First-principles data

Compound & Space group & System & Functional & Remark & Result \\
\hline
(0001)-oriented intermetallic Co18Ni14IrCu11 surface & No. 160 & - & DFT-r2SCAN & on the first side of (0001), next to Cu & r²SCAN co-adsorption energy of adjacent CH4 fragments 0.79 eV \\
gadolinium titanate (Gd2Ti2O7) & No. 227 & - & a learned potential, on slabs that it relaxed and DFT didn't & - & Wulff-averaged surface energy from slabs optimized by a machine learning interatomic potential without DFT relaxation 1.41 J m⁻²; fractional contribution of the dominant facet family to the Wulff surface area, using MLFF-relaxed rather than DFT-relaxed slabs 99 %; Wulff shape flatness (MLIP-relaxed slabs, no DFT relaxation) 1; elongation of the equilibrium crystal shape from slabs relaxed with a machine-learned potential rather than DFT 1; Wulff shape sphericity (MLIP-relaxed slabs, no DFT relaxation) 0.93 \\
(331)-oriented intermetallic TiW3 surface & No. 225 & - & DFT-r2SCAN & - & vacuum work function 4.36 eV \\
TmCuZn2O4 & P-3m1 & (10-10) surface & DFT-r2SCAN & - & specific surface energy 1.00 J m⁻² \\
ordered Hf0.5Ti0.5V2MoO10 & No. 1 & - & DFT-r2SCAN & - & density 3.52 g/cc; formation energy with respect to competing phases 15 meV per atom; E_coh 6.09 eV/atom \\
NiCu17P9 & I-4m2 & - & DFT-r2SCAN & - & density 6.53 g/cc; formation energy with respect to competing phases 6 meV per atom; E_coh 3.89 eV/atom; DOS(E_F) 0.40 per eV per atom \\
KMg2ScO4 & P2/m & - & DFT-HSE06 & - & calculated band gap E_g 5.87 eV \\
HgBe3Te4 (mercury beryllium telluride) & No. 186 & H in an interstitial position & the study of a defect (r²SCAN+rVV10, against HSE06's band edges) & - & energy of formation of the defect with the Fermi energy at the gap centre, in the growth limit that favours it 1.56 eV \\
BeTeO4 & I-4 & - & DFT-r2SCAN & - & E_form -1.48 eV/atom \\
ScAsS3 & No. 62 & - & DFT-HSE06 & - & net magnetic moment μ 0.00 Bohr magnetons per atom \\
ordered BeGe0.5Si0.5As2 & No. 5 & - & r²SCAN+rVV10 & - & density 4.53 g/cc; formation energy with respect to competing phases 0 meV per atom; E_coh 3.88 eV/atom \\
ordered Mg0.8Cd0.2Te & No. 4 & - & r²SCAN+rVV10 & - & V/N 33.6 Å3/atom \\
CaPbMg14Te16 (calcium lead magnesium telluride) & No. 115 & H in an interstitial position & the study of a defect (r²SCAN, against HSE06's band edges) & - & energy of formation of the defect with the Fermi energy at the gap centre, in the growth limit that favours it 1.15 eV \\
GaAl2As2P & No. 36 & - & DFT-HSE06 & - & E_form -0.58 eV/atom \\
intermetallic NbW3Mo2 & No. 74 & - & DFT-r2SCAN & - & compression modulus 279 GPa \\
ZrTa2C3 (zirconium tantalum carbide) & No. 12 & - & DFT-r2SCAN & - & net magnetic moment μ 0.00 Bohr magnetons per atom \\
La2Y3TaWO12 & C2 & (11-1) surface & DFT-r2SCAN & may be polar & specific surface energy 1.21 J m⁻² \\
Cs5AgP2 (cesium silver phosphide) & No. 194 & - & DFT-HSE06 & - & calculated band gap E_g 0.79 eV \\
Ca15BeZrO3(SeO3)15 & No. 1 & - & r²SCANh & - & net magnetic moment μ 0.00 Bohr magnetons per atom \\
Ir2Si3S3 & No. 148 & - & DFT-HSE06 & - & calculated smallest direct gap 2.14 eV \\
Y11HfGe6Se6 & C2 & - & DFT-HSE06 & - & V/N 24.3 Å3/atom \\
LiNdTi2O6 (lithium neodymium titanium oxide) & No. 26 & (001)-oriented surface & DFT-r2SCAN & - & specific surface energy 1.25 J m⁻² \\
HfCd & P4mm & - & DFT-r2SCAN & - & rigidity modulus 40 GPa; elastic modulus 104 GPa \\
Al3AsSe6 & No. 157 & - & DFT-HSE06 & - & calculated band gap E_g 2.60 eV \\
Cu2Pt2Ru3IrO16 & No. 44 & - & DFT-r2SCAN & the magnetic order is undecided & net magnetic moment μ 0.05 Bohr magnetons per atom \\
Sb4Te & P-3m1 & (0001) surface & r²SCAN+D4 & - & specific surface energy 0.15 J m⁻² \\
Th3NpO8 & I-43m & - & DFT-HSE06 & - & calculated smallest direct gap 3.51 eV \\
NbIn31Sn15SbTe16 & P1 & - & r²SCAN+rVV10 & the magnetic order is undecided & net magnetic moment μ 0.00 Bohr magnetons per atom \\
Ca16Y24ZnGe23 (calcium yttrium zinc germanide) & No. 38 & - & DFT-r2SCAN & the magnetic order is undecided & maximum local moment m_max 0.31 Bohr magnetons; μ_0M_s 0.03 T; Fermi-level spin polarization magnitude 14 %; magnetic energy difference ΔE = E_other − E_FM (lowest-energy other order) -6 meV per magnetic atom \\
Magnéli phase V5O9 & - & - & DFT-r2SCAN & - & net magnetic moment μ 0.50 Bohr magnetons per atom \\
LaMnSbO6 & P312 & - & r²SCAN+U & - & maximum local moment m_max 2.63 Bohr magnetons; μ_0M_s 0.00 T; magnetic energy difference ΔE = E_other − E_FM (lowest-energy other order) -2 meV per magnetic atom \\
LiGdGe30Te24Se8 & No. 1 & - & r²SCAN+rVV10 & with spin-orbit coupling & formation energy with respect to competing phases 67 meV per atom \\